{"compound": "PdSi(001)/Si(111) contact with Sb dopant atoms on interfacial Si sites", "system": "areal density 1.3 × 10¹⁴ cm⁻²", "method": "r²SCAN", "remark": "an idealized interface; this method failed its lab check", "ΔΦBn (doped − undoped) [eV]": -0.07}
{"compound": "interface between CoSn2 and AlSb(110)", "method": "r²SCAN", "γ_int [J/m^2]": 0.51}
{"compound": "Cd0.4375Hg0.5625Te/MgTe heterojunction, strained to CdTe (001)", "method": "HSE06 + spin-orbit coupling", "ΔEc (MgTe relative to Cd0.4375Hg0.5625Te) [eV]": 1.686, "ΔEv (Cd0.4375Hg0.5625Te relative to MgTe) [eV]": 0.933, "calculated energy gap of Cd0.4375Hg0.5625Te [eV]": 0.315, "calculated energy gap of MgTe [eV]": 2.935}
{"compound": "interface between Mo2C and GaAs(110)", "method": "r²SCAN", "γ_int [J/m^2]": 1.77}
{"compound": "interface between ScIr and AlN(000-1)", "method": "r²SCAN", "γ_int [J/m^2]": 2.17}
{"compound": "interface between Ni2B and CdZnTe2(001)", "method": "r²SCAN", "γ_int [J/m^2]": 1.24}
{"compound": "Pm-3m TiRe(111) on R-3 MgTiO3(0001)", "method": "r2SCAN+rVV10", "shortest nearest-neighbour distance across the interface [angstrom]": 2.03, "interface dipole potential [eV]": 1.20}
{"compound": "bilayer with SnS on top of PbFI", "method": "r2SCAN+rVV10 with HSE06 band edges", "remark": "this method failed a lab check: barrier for holes", "ΔEv (PbFI relative to SnS) [eV]": -1.910}
{"compound": "tetragonal CuInS2(103) on a tetragonal CuGaSe2(103) substrate, lattice match 3", "method": "r2SCAN+rVV10", "remark": "not checked against measurements", "ΔEv (CuInS2 relative to CuGaSe2) [eV]": -0.13, "ΔEc (CuInS2 relative to CuGaSe2) [eV]": -0.35}
{"compound": "interface between α-FeSi2 and InP(100)", "method": "r2SCAN with HSE06 band edges", "remark": "this method failed a lab check: a barrier's change between two contacts on one III–V crystal; this method failed a lab check: a barrier's change between two nitrides or other such compounds on Si or Ge", "electron barrier height [eV]": 0.35, "hole barrier height [eV]": 0.99}
{"compound": "interface between CaAu5 and 6H-SiC(000-1)", "method": "r²SCAN", "γ_int [J/m^2]": 1.37}
{"compound": "Ce(001)–LaScO3(100) interface", "method": "r2SCAN+rVV10", "remark": "this method failed a lab check: a work of adhesion's change between two substrates", "interfacial cleavage energy [J/m^2]": 1.63, "min(W_sep, 2γ_metal) [J/m^2]": 1.63, "angle of contact [°]": 83}
{"compound": "Au(111)–corundum-structured Al2O3(11−20) interface", "method": "r2SCAN+rVV10", "vertical distance across the interface [angstrom]": 2.29}
{"compound": "interface between ZrOs and Si(111)", "method": "r2SCAN with HSE06 band edges", "remark": "this method failed its lab check", "electron barrier height [eV]": 0.29, "hole barrier height [eV]": 0.83}
{"compound": "Al3Sc(111)–InTaO4(010) interface", "method": "r2SCAN+rVV10 with HSE06 band edges", "electron barrier height [eV]": 1.08}
{"compound": "amorphous Ta0.8Zr0.2O2.4 on 4H-SiC", "method": "dielectric-dependent PBE0", "remark": "a learned potential made the glass", "calculated insulator band gap [eV]": 5.563}
{"compound": "P-421c Pd4S(001) on Fm-3m ScSb(100)", "method": "r2SCAN+rVV10", "work of separation (WoS) [J/m^2]": 2.64, "shortest nearest-neighbour distance across the interface [angstrom]": 2.51, "contact potential difference Φ(Pd4S) − Φ(ScSb) [eV]": 0.52}
{"compound": "substitutional As on the Ge/Si site at the NiSi0.5Ge0.5(010)/Si0.5Ge0.5(001) interface", "system": "areal density 1.62 × 10¹⁴ cm⁻²", "method": "HSE", "remark": "a nearly equal site gives another shift; an idealized interface; the same calculation in r2SCAN failed its lab check", "energy change on moving the impurity from the main interface site to the Ge site in the bulk of Si0.5Ge0.5 [eV]": 0.73, "energy on the Si site in the third Si0.5Ge0.5 atomic layer relative to the main interface site [eV]": 0.14, "energy change on moving the impurity from the main interface site to the Si site in the second atomic layer of Si0.5Ge0.5 [eV]": 0.01, "ΔE vs. main interface site (Ge site, Si0.5Ge0.5 atomic layer 1) [eV]": 0.00, "energy change on moving the impurity from the main interface site to the Ge site in the bulk of NiSi0.5Ge0.5 [eV]": 0.28}
{"compound": "α-Ga(100) on a trigonal BaMg2Bi2(10-11) substrate", "method": "r2SCAN+rVV10", "remark": "this method failed a lab check: work of separation", "work of separation (WoS) [J/m^2]": 0.74}
{"compound": "bilayer with PtS2 on top of WSSe", "method": "r2SCAN+rVV10", "binding energy Eb [meV Å⁻²]": 16.50, "d_interlayer [angstrom]": 3.467, "interface dipole energy [eV]": 0.12}
{"compound": "body-centered cubic Ta(100) on a tetragonal ZrSiSe(001) substrate", "method": "r2SCAN+rVV10", "work of separation (WoS) [J/m^2]": 2.00, "shortest nearest-neighbour distance across the interface [angstrom]": 2.54, "contact potential difference Φ(Ta) − Φ(ZrSiSe) [eV]": -0.82}
{"compound": "tetragonal La2O2Te(103) on a tetragonal CsN3(112) substrate", "method": "r2SCAN+rVV10", "work of separation (WoS) [J/m^2]": 0.52, "shortest nearest-neighbour distance across the interface [angstrom]": 2.70, "interface dipole potential [eV]": 1.64}
{"compound": "t-HfO2(001) (distorted by relaxation) on a body-centered cubic W(100) substrate", "method": "r2SCAN+rVV10", "remark": "an idealized interface; this method failed its lab check", "frozen-ion A/C of the interface [m²/F]": -1.1, "interface contribution to EOT (frozen ions) [angstrom]": -0.4}
{"compound": "rutile-type RuO2(110)/orthorhombic Na2S5(110)", "method": "r2SCAN+rVV10 with HSE06 band edges", "remark": "this method failed a lab check: a barrier's change between two metals on one substrate", "electron barrier height [eV]": 1.94, "hole barrier height [eV]": 0.84}